Calculated properties

r²SCAN predicts that Sn4Cu (I4/mmm) has a reflectance (450 nm) of 85 %, a reflectance (550 nm) of 87 %, a reflectance (633 nm) of 87 % and a reflectance (650 nm) of 87 %.
r²SCAN gives GaAg2MgBa (Imm2) a reflectance (450 nm) of 56 %, a reflectance (550 nm) of 59 %, a reflectance (633 nm) of 68 % and a reflectance (650 nm) of 69 %.
r²SCAN predicts that Mg3TiNi2 (Fd-3m) has a reflectance (450 nm) of 64 %, a reflectance (550 nm) of 62 %, a reflectance (633 nm) of 57 % and a reflectance (650 nm) of 57 %.
r²SCAN gives Ca2Pd4Sn3Bi (P-4m2) a reflectance (450 nm) of 34 %, a reflectance (550 nm) of 61 %, a reflectance (633 nm) of 70 % and a reflectance (650 nm) of 71 %.
r²SCAN predicts that CuMg2Ca2 (Cmc21) has a reflectance (450 nm) of 68 %, a reflectance (550 nm) of 78 %, a reflectance (633 nm) of 77 % and a reflectance (650 nm) of 77 %.
r²SCAN+U gives EuMn2O3 (P-3m1) a reflectance (450 nm) of 16 %, a reflectance (550 nm) of 14 %, a reflectance (633 nm) of 12 % and a reflectance (650 nm) of 12 %.
r²SCAN gives antiperovskite ZnNi3C a reflectance (450 nm) of 40 %, a reflectance (550 nm) of 47 %, a reflectance (633 nm) of 50 % and a reflectance (650 nm) of 50 %.
r²SCAN predicts that Al4PtBa (Pmma) has a reflectance (450 nm) of 55 %, a reflectance (550 nm) of 52 %, a reflectance (633 nm) of 53 % and a reflectance (650 nm) of 54 %.
r²SCAN predicts that PbPd2Tm2 (P4/mbm) has a reflectance (450 nm) of 53 %, a reflectance (550 nm) of 53 %, a reflectance (633 nm) of 53 % and a reflectance (650 nm) of 54 %.
r²SCAN gives AuCoPa (Cmcm) a reflectance (450 nm) of 54 %, a reflectance (550 nm) of 54 %, a reflectance (633 nm) of 52 % and a reflectance (650 nm) of 53 %.
r²SCAN predicts that BaAu3In2 (Cmcm) has a reflectance (450 nm) of 56 %, a reflectance (550 nm) of 57 %, a reflectance (633 nm) of 64 % and a reflectance (650 nm) of 64 %.
r²SCAN gives Al4MnCr (P4/mmm) a reflectance (450 nm) of 54 %, a reflectance (550 nm) of 48 %, a reflectance (633 nm) of 47 % and a reflectance (650 nm) of 47 %.
r²SCAN predicts that Al4Au8La (I4/mmm) has a reflectance (450 nm) of 56 %, a reflectance (550 nm) of 67 %, a reflectance (633 nm) of 70 % and a reflectance (650 nm) of 70 %.
r²SCAN predicts that Al2Rh2CoCrTi2 (P-4m2) has a reflectance (450 nm) of 51 %, a reflectance (550 nm) of 52 %, a reflectance (633 nm) of 51 % and a reflectance (650 nm) of 51 %.
r²SCAN+rVV10 gives In4SbSe3 (I4/mmm) a reflectance (450 nm) of 44 %, a reflectance (550 nm) of 36 %, a reflectance (633 nm) of 37 % and a reflectance (650 nm) of 36 %.
r²SCAN predicts that Ga4Ir3NiSr2 (P-4m2) has a reflectance (450 nm) of 56 %, a reflectance (550 nm) of 58 %, a reflectance (633 nm) of 61 % and a reflectance (650 nm) of 61 %.